Computed values

When an unsupported 8-cation-layer Hf0.5Zr0.5O2 (100) slab cleaved from the tetragonal P42/nmc phase (indexed on a 3.6 × 3.6 × 5.2 Å cell, Hf and Zr in alternate planes, with 3 HF taken up on each face per 37 Å² cell) is calculated with r2SCAN+rVV10 (remark: not checked against measurements; it may have no barrier to the lower form; sensitive to the arrangement of H; only metastable), the interlayer separation Δz between cation planes 7 and 8 (plane 1 on the higher-vacuum-level side) is 1.669 Å.